Computed values

[LAK on r2SCAN geometries] a-InGaZnO4 at a low density of 5.24 g/cm³, O atom (bonded to 3 In and 1 Zn; 3.85 Å from the defect) at an O vacancy (charge 0; the missing O was bonded to 2 In, 1 Ga and 1 Zn; nearest metals Ga at 1.6 Å, Zn at 1.7 Å, In at 2.5 Å, In at 3.2 Å and Ga at 3.8 Å) (remark: such values missed their lab check; a learned potential made the glass): quadrupole coupling C_Q of ¹⁷O = 2.19 MHz